Calculated properties

compound & symmetry & theory & result \\
\hline
SrCuV2O7 & Pnma & r2SCAN+U & distance to the convex hull 8 meV per atom; theoretical density 4.14 g/cm³ \\
Rb2Au2P2S6 & C2/m & r2SCAN+rVV10 & me* along b 0.20 m_0; electron effective mass along a direction 2° from [001] 0.30 m_0; effective mass of conduction electrons along a direction inclined 2° to the reciprocal lattice vector a* 3.3 m_0 \\